Calculated properties

trigonal Sc$_3$YIn$_2$Al$_3$N$_9$ [#157]; SCAN (remark: doubtful: it includes the strain energy of another functional's geometry); mixing enthalpy with respect to P3m1 ScInAlN$_3$ and P3m1 ScYAlN$_3$ -14.85 meV atom⁻¹